Q: What does GGA-PBEsol give for GaAlO3 (gallium aluminum oxide) in R32 (under biaxial strain of +0.5% in the (0001) plane)?
A: The static dielectric constant is 13.

Q: What does GGA-PBEsol give for zirconium orthogermanate (ZrGeO4) in Cmmm?
A: The static dielectric constant is 24.